{"formula": "stepped Ir(211) slab with one Co-for-Ir substitution in its topmost atomic plane", "xc": "rev-vdW-DF2", "remark": "this method missed its lab check on pure metals", "substitution energy (Co taken from ferromagnetic solid Co, Ir returned to solid Ir) [eV]": -0.13, "segregation energy (from the like site 4.6 Å deep, negative if this site is favored) [eV]": -0.36}
{"formula": "dissociation of adsorbed AlClI₂ into AlClI* and I* on Al-terminated Al₃Ti(110)", "xc": "RPBE//rev-vdW-DF2", "activation barrier from the adsorbed reactant [eV]": 0.05, "energy of the transition state relative to the gas-phase reactant [eV]": -1.27}
{"formula": "bare Ru(0001)", "case": "C atom (in CH3; bonded to 3 H, and to 3 Ru of the surface) of the adsorbed product of the step InMe3 → InMe2* + Me*, coverage 0.99 per nm²", "xc": "r2SCAN ΔSCF on r2SCAN+rVV10 geometries", "remark": "its lab check passed, but had no case like this; the product may have lower forms", "core-level C 1s binding energy (from the Fermi level, calibrated to one measured line) [eV]": 284.11}
{"formula": "amorphous Ga-Zn oxide (Ga:Zn = 2:1)", "case": "O atom (bonded to 2 Ga and 1 Zn; 2.74 Å from the defect) at an O vacancy holding one H (charge +1; as H on metal; the missing O was bonded to 2 Ga and 1 Zn; nearest metals Ga at 1.8 Å, Zn at 2.0 Å, Ga at 2.5 Å, Zn at 3.1 Å and Ga at 3.3 Å)", "xc": "r²SCAN", "remark": "such values missed their lab check; a learned potential made the glass", "quadrupole coupling C_Q of ¹⁷O [MHz]": 4.84, "field-gradient asymmetry η": 0.39}